Calculated properties

| Crystal | System | Theory | Remark | Binding energy (positive if bound) relative to a free H atom and a free NH2 radical (charge 0 before and after) [eV] | Binding energy (positive if bound) relative to a free H atom and a free NH2 radical (Fermi level at the VBM of Si) [eV] | Binding energy (positive if bound) relative to a free H atom and a free NH2 radical (Fermi level at mid-gap of Si) [eV] | Binding energy (positive if bound) relative to a free H atom and a free NH2 radical (Fermi level at the CBM of Si) [eV] |
|---|---|---|---|---|---|---|---|
| regular Si-Si bond with added H and NH2 near the interface of nitrided SiO2 on Si(001) | 1.2 Å into the Si from interface 1 | DFT (r2SCAN) | one site in one model; a lower structure may be missing; not checked against measurements | 4.79 | 4.79 | 4.79 | 4.79 |